Simulation summary

Within rVV10, CrGa₂S₄ [P-3m1] is found to have a volume of 20.8 Å³/atom.